First-principles data

With r2SCAN, we obtain for La1 Ni2 Sn1 in Pnma a mean atoms-in-molecules (AIM) charge on La of 1.40 e, a mean atoms-in-molecules (AIM) charge on Ni of -0.61 e and a mean atoms-in-molecules (AIM) charge on Sn of -0.18 e.

Calculations on Cu2 Ga1 Pt1 in P4/mmm with r2SCAN yield a Cu 3d partial density of states at the Fermi level per eV per Cu atom of 0.17, a Pt 5d partial density of states at the Fermi level per eV per Pt atom of 0.40, a Ga 4s partial density of states at the Fermi level per eV per Ga atom of 0.060 and a Ga 4p partial density of states at the Fermi level per eV per Ga atom of 0.56.

With r²SCAN+rVV10, we obtain for Ni2 Se1 Ta1 Te2 in P2₁/m a ΔE_f of -0.5 eV per atom.

Calculations on Pr3WO6(BO3) in P63 with r2SCAN yield a volume of 13 Å³/atom.

With r²SCAN+rVV10, we obtain for Sn3S4 in R-3m a mean atoms-in-molecules (AIM) charge on Sn of 1.21 e and a mean atoms-in-molecules (AIM) charge on S of -0.91 e.

Calculations on Ca2 Pd1 Zn2 in C2/c with r2SCAN yield an unsigned quadrupole coupling constant (QCC) of Pd of 21.6 MHz, a highest nuclear quadrupole resonance frequency of palladium of 6.23 MHz, a principal component of the electric field gradient at the zinc site of 5.40 ×10²¹ V/m², a Zn-site field-gradient asymmetry parameter of 0.44, an unsigned quadrupole coupling constant (QCC) of Zn of 15.9 MHz and a highest nuclear quadrupole resonance frequency of zinc of 4.62 MHz.

With r²SCAN+rVV10 shifted to the HSE06 gap, we obtain for Ag1 Er1 Te2 in P4̄2₁m (remark: 4f levels left out) a calculated onset–gap separation (E_onset − E_gap) of 0.54 eV, an optical absorption edge at 10 μm⁻¹ (direct transitions only) of 2.57 eV, an α_direct at λ = 589 nm of 2.6 per μm and a maximum theoretical PV efficiency for a 0.5-micrometer-thick absorber (direct absorption only) of 18.8 %.

Calculations on C₇H₁₁NO₄S in P1̄ with r2SCAN yield an E_g (r2SCAN, no SOC) of 4.40 eV.

With r²SCAN+rVV10, we obtain for As1 Bi4 La8 Te3 in R3̄m a tellurium 5s band centre (filled states only, Fermi level at zero) of -12.11 eV, a Te 5p orbital occupancy per atom of 4.4 and a tellurium 5p band centre (filled states only, Fermi level at zero) of -3.90 eV.

With r2SCAN, we obtain for Ag4 Ba1 Ca1 In2 in R3̄m an In 5p orbital occupancy per atom of 3.0 and an indium 5p band centre (filled states only, Fermi level at zero) of -2.11 eV.

With r²SCAN+rVV10, we obtain for Ac3 Au1 S7 Si1 in P6₃ a mean Bader atomic volume of gold of 20.4 Å3, a mean Bader atomic volume of actinium of 23.9 Å3, a mean Bader atomic volume of silicon of 5.5 Å3 and a mean Bader atomic volume of sulfur of 28.1 Å3.

With r2SCAN, we obtain for Ti4NbNi4P4 in I4/m an avg. Im ε_inter for λ from 800 to 2500 nm of 36.

With r2SCAN, we obtain for Bi2 O4 Pt1 in P4/ncc a ρ_calc of 9.95 g/cm^3.

With r2SCAN, we obtain for SrSc4Pd5 in P4/mmm a wavelength of the dip in R(λ) of 390 nm and a minimum reflectance of the dip of 25 %.

With r2SCAN, we obtain for Ag5 Ga1 Y6 in Cmmm (remark: metallic, and in good metals electrons carry most of the heat) a bulk modulus divided by modulus of rigidity of 2.27, a compressional wave velocity of 4.14 km s⁻¹, a transverse wave speed c_T of 2.18 km s⁻¹, an average sound velocity of 2.44 km s⁻¹, a Debye characteristic temperature of 253 K and a κ_min of 0.57 W m⁻¹ K⁻¹.

With r2SCAN, we obtain for Ba2GeO4 in Pnma a hole effective mass along the b axis of 0.97 m0, a hole effective mass along the c axis of 3.1 m0 and a hole mass along the a-axis of 7.5 m0.